Calculated properties

We ran HSE06 on r2SCAN+rVV10 geometries on an unsupported (-111) nanosheet comprising 2 cationic layers of m-HfO2 (P21/c) (with 4 H2O taken up on each face per 44 Å² cell) (remark: this method missed its lab check; some molecules are loosely bound and turn easily; sensitive to the arrangement of H; the k-mesh can miss a band edge) and found that its bulk-referenced ionization potential (average of the two surfaces) is 6.07 eV.